Computed values

We ran RPBE//rev-vdW-DF2 on the reaction Al(CH3)3F* + MoF5* → Al(CH3)2F* + Mo(CH3)F5* on Mo(321) (remark: this method puts whole depositions too far uphill; a bond is so stretched that an adsorbate may be little more than its pieces) and found that its reaction energy E$_{rxn}$, non-interacting separate adsorbates is 0.58 eV.
We ran rev-vdW-DF2 on the step in which adsorbed CHCHCHCHCCHC and adsorbed O react to give adsorbed CHCCHCHCCHC and adsorbed OH on Ru(10-11) (remark: not checked against measurements) and found that its reaction energy E$_{rxn}$, non-interacting separate adsorbates is 0.18 eV.